First-principles data

Compound  System  Method  Remark  σDW [mJ/m²]  Domain-wall motion barrier per unit wall area [mJ/m²]  Polarisation difference between the two domains separated by the wall [μC/cm²]
the 180° domain wall on (21-30) in wurtzite ZnO  an IDB* with a kink every 2½ cells, whose step moves those kinks, at +3% biaxial strain across the polar axis  DFT-PBEsol  not checked against measurements  145.9  54.5  145.6